Computed values

1. MgRh2Al (space group Fm-3m): GGA-PBEsol (remark: without LO-TO splitting) highest optical phonon frequency at Γ 347 cm-1
2. HfMoO5 (space group C2/m), ε_[100] = -0.8%, uniaxial: GGA-PBEsol (remark: without LO-TO splitting) highest optical phonon frequency at Γ 953 cm-1